Simulation summary

- SrVHO2 (No. 123): r2SCAN and HSE06 ω_LO,max 1676 cm^-1
- Bi2Se2S (No. 160): r2SCAN and r2SCAN+rVV10 ω_LO,max 246 cm^-1
- TaMo2O8 (No. 8): r2SCAN+U and HSE06 ω_LO,max 1030 cm^-1
- ordered SnSe0.25S0.75 (No. 6): r2SCAN and r2SCAN+rVV10 ω_LO,max 293 cm^-1
- Co4SnS8 (No. 216): r²SCAN ω_LO,max 387 cm^-1
- Rb2KCoF6 (C2/m): r2SCAN+U and HSE06 (remark: has imaginary modes) ω_LO,max 554 cm^-1
- C8H10CoN4O6S2 (No. 2): r2SCAN+rVV10 and HSE06 ω_LO,max 3522 cm^-1
- Ba2Cu2O3 (No. 12): r²SCAN ω_LO,max 802 cm^-1
- KNaSmTaO5 (No. 129): r²SCAN ω_LO,max 846 cm^-1
- BiFe(BO3)2 (No. 148): r2SCAN+U and HSE06 ω_LO,max 1354 cm^-1
- Sr2BiFeO6 (No. 14): r2SCAN+U and HSE06 ω_LO,max 648 cm^-1
- Sr2CaO3 (P-3m1): r²SCAN ω_LO,max 505 cm^-1
- MgSnAsP (I212121): r2SCAN and r2SCAN+rVV10 ω_LO,max 373 cm^-1
- trisodium arsenide (No. 194): r²SCAN ω_LO,max 224 cm^-1
- YScO2Se (P21/m): r²SCAN ω_LO,max 619 cm^-1
- MgRuO4 (P2/c): PBEsol+U ω_LO,max 760 cm^-1
- Ba2Ag2AsP (P-6m2): r2SCAN and r2SCAN+rVV10 ω_LO,max 231 cm^-1
- Y2CdS4 thiospinel: r2SCAN and r2SCAN+rVV10 ω_LO,max 345 cm^-1
- AgCrSnS4 (No. 74): r2SCAN and PBEsol+U ω_LO,max 366 cm^-1
- LiGaSiO4 (Pna21): r²SCAN ω_LO,max 1062 cm^-1
- sinoite (disilicon dinitride oxide): r²SCAN ω_LO,max 1228 cm^-1
- Li2Al2Si3O10·2H2O (Fdd2): r²SCAN ω_LO,max 3735 cm^-1
- Hg3Te2Br2 (No. 199): r2SCAN and r2SCAN+rVV10 ω_LO,max 183 cm^-1
- potassium heptafluoroprotactinate(V) (No. 15): r²SCAN ω_LO,max 543 cm^-1